{"formula": "gas-phase dissociative ionization e⁻ + Y(vinyl)Cl2 → YCl2⁺ + C2H3 + 2 e⁻", "xc": "CCSD(T)//ωB97X-D3(BJ)", "remark": "not checked against measurements", "thermochemical threshold Eth(0 K) [eV]": 10.17}
{"formula": "dissociation of adsorbed H₂O into adsorbed OH and H on F-precovered Ir(111) (13.6 F atoms per nm²)", "case": "1.03 nm² cell", "xc": "rev-vdW-DF2", "dTS(O-H), breaking bond [angstrom]": 1.53, "imaginary frequency of the transition state (magnitude, rigid slab) [cm^-1]": 1065, "q_Bader(ads) at the TS [e]": 0.00, "ZPE correction to Ea,fwd [eV]": -0.20}
{"formula": "amorphous InGaZnO₄ with a low mass density of 4.75 g cm⁻³", "case": "O atom (bonded to 1 In, 1 Ga and 1 Zn; 3.06 Å from the defect) at an O vacancy holding one H (charge +1; as H on metal; the missing O was bonded to 2 In and 1 Zn; nearest metals In at 2.1 Å, Zn at 2.5 Å, In at 2.6 Å, Zn at 2.9 Å and Zn at 3.7 Å)", "xc": "LAK on r2SCAN geometries", "remark": "such values missed their lab check; a learned potential made the glass", "¹⁷O quadrupolar coupling constant C_Q [MHz]": 5.13}
{"formula": "NH₃ adsorbed on hydroxylated rutile SnO₂(110), with 4.7 terminal OH and 4.7 bridging OH per nm²", "case": "coverage 0.78 per nm², intact", "xc": "r2SCAN+rVV10", "remark": "at best metastable, as a reacted form is lower in r2SCAN+rVV10", "adsorbate net charge from Bader analysis [e]": 0.06, "adsorption-induced vacuum level shift [eV]": -0.28}
{"formula": "Al₃Ti", "sg": "I4/mmm", "case": "chemical (antisite) disorder, D022 structure, long-range order parameter 0.89, where 1 is ordered and 0 random", "xc": "r2SCAN on PBEsol geometries", "density of states at the Fermi level [states/(eV atom)]": 0.45, "total energy per atom referenced to the perfect lattice [eV/atom]": 0.058}
{"formula": "Al + Y system (two neutral atoms in free space)", "case": "lowest electronic state found, classical scattering by the repulsive part of the potential, by centre-of-mass energy", "xc": "scalar-relativistic PBE0", "remark": "not checked against measurements", "momentum-transfer cross section at 100 eV [Å²]": 3.89, "momentum-transfer cross section at 300 eV [Å²]": 2.16, "momentum-transfer cross section at 1000 eV [Å²]": 1.03, "momentum-transfer cross section at 3000 eV [Å²]": 0.481}
{"formula": "La/Ta co-doped orthorhombic Pbcn HfO₂ with 3.12% La and 3.12% Ta on the cation sites", "case": "stress-free, one quasi-random Hf30LaTaO64 cell", "xc": "DFT (PBEsol)", "remark": "not checked against measurements", "energy relative to the polar o-phase (Pca2_1) [meV per formula unit]": 52.5}
{"formula": "HfCl₄ on θ-TaN(0001), clean Ta-terminated slab", "case": "coverage 1.12 per nm², reacted: split into HfCl2 (on Ta) and 2 × Cl (on Ta), 2 Hf-Cl bonds opened", "xc": "r2SCAN+rVV10", "remark": "this method missed its lab check; the surface is metastable, as it has a lower form; other products may be lower", "adsorption energy of the reacted state relative to the gas-phase molecule (negative if exothermic) [eV]": -4.26}
{"formula": "amorphous In-Zn-O with In:Zn = 1:3", "case": "O atom (bonded to 1 In and 3 Zn; 3.65 Å from the defect) at interstitial H (charge -1; as a hydroxyl; nearest metals Zn at 2.3 Å, Zn at 2.3 Å, Zn at 2.4 Å, Zn at 2.5 Å and Zn at 2.7 Å)", "xc": "HSE06 on r2SCAN geometries", "remark": "such values missed their lab check; a learned potential made the glass; it may ionize in a larger cell; metals trap two of the electrons, and in HSE06 such forms are almost never as stable as charge +1; includes a lasting rearrangement of the glass; the sign means little, as η is near 1", "¹⁷O quadrupolar coupling constant C_Q [MHz]": -1.74}
{"formula": "the gas-phase dissociative ionization e⁻ + TiCl(NH2)2 → Ti(NH2)2 + Cl⁺ + 2 e⁻", "xc": "r2SCAN-D4//ωB97X-D3(BJ)", "remark": "not checked against measurements", "thermochemical threshold Eth(0 K) [eV]": 18.15}
{"formula": "gas-phase DEA reaction SnCl₂I + e⁻ → SnCl₂⁻ + I", "xc": "B2GP-PLYP-D3(BJ)//ωB97X-D3(BJ)", "remark": "not checked against measurements", "thermochemical threshold Eth(0 K) [eV]": -0.79}
{"formula": "monoclinic HfO₂", "case": "Mg_Hf-Si_Hf complex, charge -2, C1 symmetry, local vibrational mode: the highest of 2, mainly a stretch of O-Si", "xc": "RPBE at r2SCAN's lattice", "remark": "its lab check passed, but had no case like this", "mode frequency (harmonic) [cm^-1]": 874}